Task: estimate the PBEsol result for Ni substituting for Pd (site 1 of 2) in La8PtPd5 [I-4] (1 in 10).
Answer: electronic density of states near the Fermi level (within about 0.4 eV) 0.983 states/eV per atom

Q: What does r2SCAN give for neutral Vac_{V} in VZnScO4 [Imma] (28-atom cell)?
A: The electronic density of states near the Fermi level (within about 0.4 eV) is 0.128 states/eV per atom, the spin polarization P close to the Fermi level is 99.61 % and the total spin magnetic moment of the cell is 3 μ_B.

Q: What does HSE06 give for Ca3Co4Ga2 [C2/m]?
A: The electronic density of states near the Fermi level (within about 0.2 eV) is 0.332 states/eV per atom, the spin polarization P close to the Fermi level is 27.92 % and the largest local spin magnetic moment μ_spin is 1.852 μ_B.

Q: What does PBEsol give for a (001)-oriented AlTaB surface [Cmcm] (4.6 Å film)?
A: The WF is 4.18 eV.

Q: What does r2SCAN give for a (10-10)-oriented GaNiRh2Sc4 surface [R-3m] (3.9 Å film)?
A: The calculated band gap E_g is 0.00 eV.

Q: What does r2SCAN give for Sn_{Al} (site 2 of 2) in Al3CuTi4 [P4/mmm] (1 in 12)?
A: The a-axis lattice constant is 2.826 angstrom, the lattice parameter c is 15.76 angstrom, the ⟨d_NN⟩ (dopant site, 12-fold coordination) is 2.892 angstrom and the relative change in volume per atom is 1.139 %.

Task: estimate the HISS result for a (100)-oriented CuLi5O4 surface [P-1] (9.9 Å film).
Answer: electron affinity (EA) 2.50 eV

Task: estimate the PBEsol result for WMo3Nb4B4 [Cm].
Answer: electronic density of states near the Fermi level (within about 0.4 eV) 0.367 states/eV per atom and mixing energy relative to NbMoB and NbWB in the Cmcm structure -0.679 meV per atom

Q: What does HSE06 give for the (110) surface of BaScCuTe3 [P21/m] (7.6 Å film)?
A: The E_vac − E_VBM is 4.56 eV.

Task: estimate the PBE0 result for Sr_{Cs} (10-fold site) in MnCs3F7 [P4/mbm] (1 in 12).
Answer: calculated widest DOS gap near the Fermi level E_F 2.743 eV, calculated E_LUMO − E_HOMO 0.688 eV, total spin magnetic moment of the cell 13 μ_B and largest local spin magnetic moment μ_spin 3.098 μ_B

Task: estimate the OFR2 result for Cr5TlS8 [C2/m] (remark: not the ground state).
Answer: largest local spin magnetic moment μ_spin 2.972 μ_B

Task: estimate the PET-OMAD-S (machine-learned potential) result for InPdPtLa [P6_3mc].
Answer: mean atomic volume 21.6 A^3/atom

Q: What does MS1 give for Cd_{Au} in AuAgBaS2 [C2/m] (1 in 6)?
A: The calculated widest DOS gap near the Fermi level E_F is 1.156 eV and the calculated E_LUMO − E_HOMO is 0.000 eV.

Task: estimate the PBEsol+D3(BJ) result for B1 potassium bromide.
Answer: calculated minimum vertical band gap 4.694 eV
In the lab, it shows a band gap of 7.6 eV.

Task: estimate the LDA result for ruthenium(III) iodide [R-3] (remark: doubtful: it includes the strain energy of another functional's geometry).
Answer: formation energy per atom -0.47 eV/atom
In experiments on RuI3 (phase not stated), the formation enthalpy is -65.7 kJ/mol, or -0.17 eV/atom (298 K).

Q: What does r2SCAN give for Rh_{Te} in tellurium trioxide [R-3c] (1 in 8)?
A: The total spin magnetic moment of the cell is 3 μ_B and the largest local spin magnetic moment μ_spin is 1.140 μ_B.